Computed values

Q: What does r²SCAN give for the (001) surface of Nb2Mo3 in C2/m (13.7 Å film)?
A: The average DOS within approximately ±0.2 eV of the Fermi level is 0.737 states/eV per atom.